DFT results

hydroxylated m-HfO₂(1̄11) with terminal and bridging OH coverages of 2.3 and 2.3 nm⁻², C atom (bonded to 2 H and 2 C; one of 2 alike) of intact adsorbed BuSH, adsorbate coverage of 0.76 per nm² by HSE06 ΔSCF on r2SCAN+rVV10 geometries (remark: not checked against measurements) => core-level C 1s binding-energy shift (relative to C bonded to 2 H and 2 C in gaseous BuSH, the lower in binding energy of 2 such) -0.77 eV
0.25 ML O(hcp)/Ru(0001)-(2×2), C atom (bonded to H and 2 C, and to Ru of the surface; C-C 1.45 to 1.53 Å, C-surface Ru 2.18 Å; one of 2 alike) of intact adsorbed CpH, adsorbate coverage of 0.99 per nm² by RPBE ΔSCF on r2SCAN+rVV10 geometries (remark: not checked against measurements; a bond of the surface opens) => core-level C 1s binding-energy shift (relative to C bonded to H and 2 C in gaseous CpH, a mean over 2 such atoms, after adding the adsorbate-free surface's work function) -1.53 eV